Q: What does PET-MAD-S 1.6 (machine-learned potential) give for Ba2Au4CuGe3 [P-4m2]?
A: The bulk modulus B is 71 GPa.